First-principles data

rev-vdW-DF2 run on TaCl5 on the C2H5-modified Al3Ta(110) slab (aluminum termination, initial C2H5 surface density 5.0 per nm²), surface cell area 1.4 nm² finished: longest Ta-Cl bond length within the adsorbate = 2.33 Å